{"compound": "CH3O* on Ru(10-15)", "system": "A = 1.35 nm²", "method": "RPBE//rev-vdW-DF2", "remark": "a forced packing, past saturation", "adlayer energy of formation normalized per adsorbate, 11.8 adsorbates per nm², reference gases CH4, H2O and H2 [eV]": 2.12}